PBEsol predicts that ScAgSnS₃ (Cmc2₁) has a bulk modulus of 42 GPa.